1. elementary step (CH3)3CNH2(ad) → CH3C(CH2)(CH3)NH2(ad) + H(ad) on acac-modified Ru(0001) (ligand density 2.5 nm⁻²), 1.59 nm² cell, acac: acetylacetonate: optB88-vdW//rev-vdW-DF2 (remark: the same calculation in rev-vdW-DF2 missed its lab check on clean surfaces' barriers; the clean surface's cell may differ in width) transition-state energy relative to that on the clean surface, both referenced to the gas phase 0.13 eV